[r²SCAN] CsAuF4 (space group Immm, no. 71): shear elastic modulus = 9 GPa, modulus of elasticity = 24 GPa